compound & space group & method & remark & mixing energy relative to ZnGaAsS and ZnGaSbS in the R3m structure [meV per atom] \\
\hline
monoclinic Zn3Ga3SbAs2S3 & Cm, No. 8 & PBEsol+D3(BJ) & doubtful: it includes the strain energy of another functional's geometry & 1.864 \\